r²SCAN+rVV10//rev-vdW-DF2 gives an adlayer of Cp on Si-terminated MnP-type RhSi(011) (axes b < a < c) (1.58 nm² cell) (remark: not checked against measurements) a mean formation energy per adsorbate at 0.6 per nm², against CH4(g) and H2(g) of 5.64 eV, a mean formation energy per adsorbate at 1.3 per nm², against CH4(g) and H2(g) of 5.74 eV, a mean formation energy per adsorbate at 1.9 per nm², against CH4(g) and H2(g) of 5.79 eV, a mean formation energy per adsorbate at 2.5 per nm², against CH4(g) and H2(g) of 5.79 eV, a mean formation energy per adsorbate at 3.2 per nm², against CH4(g) and H2(g) of 5.88 eV and a mean formation energy per adsorbate at 3.8 per nm², against CH4(g) and H2(g) of 5.98 eV.

optB88-vdW//rev-vdW-DF2 predicts that an adlayer of Me-amd on Sc/Si-terminated ScSi(010) (axes c < a < b) (1.16 nm² cell, Me-amd: N,N'-dimethylacetamidinate) (remark: not checked against measurements; a forced packing, past saturation) has an average formation energy ΔE_form per adsorbed species at 4.3 adsorbates/nm², with gaseous CH4, NH3 and H2 as references of 2.61 eV.

rev-vdW-DF2 gives an adlayer of atomic Cl on Si-terminated Mo3Si(110) (1.35 nm² cell) (remark: not checked against measurements) an average formation energy per adsorbate with respect to Cl2 gas, 0.7 adsorbates/nm² of -1.93 eV, an average formation energy per adsorbate with respect to Cl2 gas, 3.0 adsorbates/nm² of -1.95 eV, an average formation energy per adsorbate with respect to Cl2 gas, 4.4 adsorbates/nm² of -1.94 eV, an average formation energy per adsorbate with respect to Cl2 gas, 5.9 adsorbates/nm² of -1.95 eV, an average formation energy per adsorbate with respect to Cl2 gas, 7.4 adsorbates/nm² of -1.92 eV and an average formation energy per adsorbate with respect to Cl2 gas, 8.9 adsorbates/nm² of -1.83 eV.

RPBE//rev-vdW-DF2 predicts that layer of C adatoms on the Si-terminated (111) surface of C54-phase TiSi2 (1.36 nm² cell) (remark: not checked against measurements; the surface itself rearranges; at best metastable in rev-vdW-DF2; lies above a mixture of thinner and denser layers in rev-vdW-DF2) has a mean formation energy per adsorbate at 11.0 per nm², against CH4(g) and H2(g) of 2.46 eV.

rev-vdW-DF2 gives NH2 adlayer on the Al-terminated Al3Ta (110) facet (1.4 nm² cell) (remark: not checked against measurements) a mean formation energy per adsorbate at 0.7 per nm², against NH3(g) and H2(g) of -1.20 eV, a mean formation energy per adsorbate at 2.9 per nm², against NH3(g) and H2(g) of -1.11 eV, a mean formation energy per adsorbate at 4.3 per nm², against NH3(g) and H2(g) of -1.04 eV, a mean formation energy per adsorbate at 5.7 per nm², against NH3(g) and H2(g) of -0.95 eV and a mean formation energy per adsorbate at 7.2 per nm², against NH3(g) and H2(g) of -0.88 eV.

r²SCAN+rVV10//rev-vdW-DF2 gives an N,N'-dimethylacetamidinate (Me-amd) adlayer on Al/Co-terminated CoAl(110) (1.6 nm² cell, Me-amd: N,N'-dimethylacetamidinate) (remark: not checked against measurements; the slab's lower magnetic state isn't used) an average formation energy ΔE_form per adsorbed species at 0.6 adsorbates/nm², with gaseous CH4, NH3 and H2 as references of 3.16 eV, an average formation energy ΔE_form per adsorbed species at 1.9 adsorbates/nm², with gaseous CH4, NH3 and H2 as references of 3.23 eV, an average formation energy ΔE_form per adsorbed species at 2.5 adsorbates/nm², with gaseous CH4, NH3 and H2 as references of 3.30 eV, an average formation energy ΔE_form per adsorbed species at 3.1 adsorbates/nm², with gaseous CH4, NH3 and H2 as references of 3.43 eV and an average formation energy ΔE_form per adsorbed species at 3.8 adsorbates/nm², with gaseous CH4, NH3 and H2 as references of 3.76 eV.

rev-vdW-DF2 predicts that an adlayer of atomic Si on Ni/Si-terminated NiSi(010) (axes b < a < c) (1.16 nm² cell) (remark: not checked against measurements) has a mean formation energy per adsorbate at 0.9 per nm², against SiH4(g) and H2(g) of -0.50 eV, a mean formation energy per adsorbate at 3.5 per nm², against SiH4(g) and H2(g) of -0.49 eV, a mean formation energy per adsorbate at 6.9 per nm², against SiH4(g) and H2(g) of -0.50 eV and a mean formation energy per adsorbate at 13.9 per nm², against SiH4(g) and H2(g) of -0.36 eV.

optB88-vdW//rev-vdW-DF2 gives an adlayer of N(CH3)2 on Si-terminated HfSi(210) (axes b < c < a) (1.07 nm² cell) (remark: not checked against measurements; the surface itself rearranges; a forced packing, past saturation) an average formation energy ΔE_form per adsorbed species at 7.5 adsorbates/nm², with gaseous CH4, NH3 and H2 as references of 2.38 eV.

RPBE//rev-vdW-DF2 gives CH3C overlayer on CsCl-structured RuSi(110) with both Ru and Si exposed (0.97 nm² cell) (remark: not checked against measurements; a forced packing, past saturation) a mean formation energy per adsorbate at 11.3 per nm², against CH4(g) and H2(g) of 3.75 eV and a mean formation energy per adsorbate at 12.3 per nm², against CH4(g) and H2(g) of 4.08 eV.

rev-vdW-DF2 gives an adlayer of SiF on Ir(211) (1.09 nm² cell) (remark: at best metastable in rev-vdW-DF2) an average formation energy ΔE_form per adsorbed species at 11.9 adsorbates/nm², with gaseous HF, SiH4 and H2 as references of -2.80 eV.

RPBE//rev-vdW-DF2 predicts that an acetylacetonate (acac) adlayer on Ru(10-11) (0.93 nm² cell, acac: acetylacetonate) (remark: not checked against measurements) has an average formation energy ΔE_form per adsorbed species at 1.1 adsorbates/nm², with gaseous CH4, H2O and H2 as references of 5.75 eV, an average formation energy ΔE_form per adsorbed species at 2.2 adsorbates/nm², with gaseous CH4, H2O and H2 as references of 6.06 eV, an average formation energy ΔE_form per adsorbed species at 3.2 adsorbates/nm², with gaseous CH4, H2O and H2 as references of 6.47 eV and an average formation energy ΔE_form per adsorbed species at 4.3 adsorbates/nm², with gaseous CH4, H2O and H2 as references of 7.36 eV.

r²SCAN+rVV10//rev-vdW-DF2 predicts that SiCl/t-MoSi2(112), Si-terminated surface (1.24 nm² cell) (remark: not checked against measurements) has an average formation energy ΔE_form per adsorbed species at 0.8 adsorbates/nm², with gaseous SiH4, HCl and H2 as references of -1.13 eV and an average formation energy ΔE_form per adsorbed species at 9.7 adsorbates/nm², with gaseous SiH4, HCl and H2 as references of -1.05 eV.

r²SCAN+rVV10//rev-vdW-DF2 gives an adlayer of iPr-amd on Al-terminated θ-CuAl2(001) (1.83 nm² cell, iPr-amd: N,N'-diisopropylacetamidinate) (remark: not checked against measurements; the surface itself rearranges; at best metastable in rev-vdW-DF2; may be far too high, as forms that rebuild the surface were set aside) an average formation energy ΔE_form per adsorbed species at 2.7 adsorbates/nm², with gaseous CH4, NH3 and H2 as references of 7.61 eV.

RPBE//rev-vdW-DF2 predicts that F/NiSi2(111) adlayer system with atomic F on the Si termination (1.15 nm² cell) (remark: not checked against measurements) has an average formation energy per adsorbate with respect to F2 gas, 0.9 adsorbates/nm² of -4.03 eV, an average formation energy per adsorbate with respect to F2 gas, 2.6 adsorbates/nm² of -4.03 eV, an average formation energy per adsorbate with respect to F2 gas, 5.2 adsorbates/nm² of -3.89 eV and an average formation energy per adsorbate with respect to F2 gas, 7.8 adsorbates/nm² of -3.80 eV.

optB88-vdW//rev-vdW-DF2 predicts that Si-covered Rh(111) surface (atomic Si adlayer) (1.01 nm² cell) has a mean formation energy per adsorbate at 1.0 per nm², against SiH4(g) and H2(g) of -1.37 eV, a mean formation energy per adsorbate at 4.0 per nm², against SiH4(g) and H2(g) of -1.35 eV, a mean formation energy per adsorbate at 6.0 per nm², against SiH4(g) and H2(g) of -1.31 eV, a mean formation energy per adsorbate at 7.9 per nm², against SiH4(g) and H2(g) of -1.29 eV, a mean formation energy per adsorbate at 9.9 per nm², against SiH4(g) and H2(g) of -1.19 eV and a mean formation energy per adsorbate at 11.9 per nm², against SiH4(g) and H2(g) of -1.05 eV.

RPBE//rev-vdW-DF2 gives CH3C on CoSi2(110) with mixed Co/Si termination (1.21 nm² cell) (remark: not checked against measurements; the surface itself rearranges; lies above a mixture of thinner and denser layers in rev-vdW-DF2) a mean formation energy per adsorbate at 9.1 per nm², against CH4(g) and H2(g) of 2.94 eV.